Computed values

Q: What does DFT-r2SCAN give for Mg2Sb2Yb (P-3m1, No. 164) (remark: doubtful: the gap is so narrow that the bands may be crossed or inverted)?
A: The calculated lowest direct band-gap energy E_dir is 0.143 eV.

Q: What does TASK give for As2In3Sb (P31m, No. 157) (remark: doubtful: the gap is so narrow that the bands may be crossed or inverted)?
A: The calculated band-gap energy is 0.12 eV.